Simulation summary

TiHfB2 [Amm2] was studied in r²SCAN, where its energy of formation equals -0.82 eV per atom.

Within LDA, SSeTlY [P-6m2, #187] (-3.6% uniaxial strain along [0001]) is found to have a volume of 25.2 Å³ per atom.

Within WC, ordered Cd0.5Zn0.5Se0.5Te0.5 [R3m, #160] is found to have a volume of 28.8 Å³ per atom.

GeMgV [P4/nmm, #129] was studied in r2SCAN+D3(BJ)-ATM, where its volume equals 16.4 Å³ per atom.

Within r²SCAN, AsBNb2 [P6_3/mmc, #194] is found to have a resistivity at 300 K of 32.0 μΩ cm.

Within GGA-PBEsol, BiN3Nb3Ta [Cm, #8] is found to have a volume of 14.7 Å³ per atom.

AgPd3Zr2 [P4mm, #99] was studied in MACE-MPA-0 (machine-learned potential), where its energy of formation equals -0.63 eV per atom.

AsTi [P6_3/mmc, #194] (+1.5% uniaxial strain along [11-20]) was studied in HSE06, where its calculated band gap equals 0.00 eV.

Within MGGAC, B3NP2 [P3m1, #156] is found to have a calculated band gap of 1.02 eV.

Within GGA-PBEsol, B2 AlPd [Pm-3m, #221] (+2.4% biaxial strain in the (001) plane) (remark: doubtful: the k-mesh, or the interpolation on it, may be too coarse) is found to have a lowest optical phonon at the zone centre (negative if imaginary) of 223.8 cm⁻¹.

Au2BaNi [R-3m, #166] was studied in HSE12s+SOC, where its density of states within about 0.2 eV of the Fermi level equals 0.490 states/eV per atom and its mean Fermi velocity equals 3.215 10⁵ m/s.

PdTa [P4/nmm, #129] (+1.6% uniaxial strain along [100], other dimensions held) was studied in HISS (remark: without LO-TO splitting), where its top optical phonon equals 206 cm⁻¹.

Within r²SCAN, VW2 [I4/mmm, #139] is found to have a lowest optical phonon at the zone centre (negative if imaginary) of 164.1 cm⁻¹.

Within LDA, Al4Ni3Rh [Im-3m, #229] is found to have a volume of 11.9 Å³ per atom.

Hf4RhZn [P4/mmm, #123] (+1% biaxial strain in the (001) plane) was studied in r²SCAN, where its calculated band gap equals 0.00 eV.

Within vdW-DF2, Hf2SSe5Sn [Cm, #8] (+1% uniaxial strain along [010]) (remark: without LO-TO splitting) is found to have a top optical phonon of 286 cm⁻¹.